We ran WC on an anatase-type iridium oxide(001) slab (d_slab = 12.1 Å) and found that its density of electronic states g(E) within roughly 0.2 eV on either side of the Fermi level is 0.740 states/eV per atom.